First-principles data

When SrRu2Ga3 (space group P6/mmm) is calculated with OFR2, the density of states within about 0.2 eV of the Fermi level is 0.733 states/eV per atom.
When Hf1 Ru3 Zr2 (space group P4/mmm, No. 123) is calculated with AM05, the density of states within about 0.2 eV of the Fermi level is 0.285 states/eV per atom.
When S4 Se2 Ti3 (space group Cm, No. 8) is calculated with rVV10, the density of states within about 0.2 eV of the Fermi level is 0.230 states/eV per atom, the shear modulus (Hill average) is 24.64 GPa, the Young's modulus (Hill average) is 61.28 GPa and the Poisson's ratio (Hill average) is 0.243.
When N4 Ta3 Ti1 (space group P-6m2, No. 187) (in the unit cell of TiMo3N4) is calculated with HSE06, the density of states within about 0.2 eV of the Fermi level is 0.293 states/eV per atom.
When In2 Sn1 Te4 (space group R-3m, No. 166) is calculated with LDA (VWN), the density of states within about 0.2 eV of the Fermi level is 0.297 states/eV per atom.
We ran vdW-DF3-opt1 on Sn1 Ta5 (space group Cmmm, No. 65) and found that its density of states within about 0.2 eV of the Fermi level is 0.748 states/eV per atom.
We ran PBEsol on Si2 Ta2 Ti1 (space group P4/mbm, No. 127) and found that its density of states within about 0.2 eV of the Fermi level is 0.289 states/eV per atom, its shear modulus (Hill average) is 136.2 GPa, its Young's modulus (Hill average) is 334.5 GPa, its elastic constant C11 is 381.2 GPa, its elastic constant C12 is 103.0 GPa and its elastic constant C13 is 135.3 GPa.
We ran HSEsol+SOC on Au2 In2 Mg1 Sr1 (space group P-3m1, No. 164) and found that its density of states within about 0.2 eV of the Fermi level is 0.336 states/eV per atom.
We ran HSE06 on dimolybdenum carbide (space group P-31m, No. 162) and found that its density of states within about 0.2 eV of the Fermi level is 0.502 states/eV per atom.
We ran PBEsol on Ba1 In3 Mg1 (space group I-4m2, No. 119) (+1% (001) biaxial strain, out-of-plane dimension fixed) and found that its density of states within about 0.2 eV of the Fermi level is 0.339 states/eV per atom, its energy relative to the unstrained cell is 1.628 meV/atom and its mean in-plane stress, positive in tension is 0.862 GPa.
When B19 VPt (space group Pmma) (+4.5% uniaxial strain along [001]) is calculated with rVV10, the density of states within about 0.2 eV of the Fermi level is 1.137 states/eV per atom, the mean Fermi velocity is 2.868 10⁵ m/s, the energy relative to the unstrained cell is 23.98 meV/atom and the uniaxial stress, positive in tension is 11.42 GPa.
We ran PBEsol on B1 Rh2 (space group Pnnm, No. 58) and found that its density of states within about 0.2 eV of the Fermi level is 0.845 states/eV per atom, its shear modulus (Hill average) is 67.25 GPa, its Young's modulus (Hill average) is 185.9 GPa, its Drude plasma energy (mean over directions) is 4.599 eV, its resistivity times mean free path, ρλ (mean over directions) is 9.800 10⁻¹⁶ Ω m² and its Poisson's ratio (Hill average) is 0.382.